ωB97X-D3(BJ) gives gaseous As4 (name: tetraarsenic) a Hirshfeld charge per As atom of 0.00 e.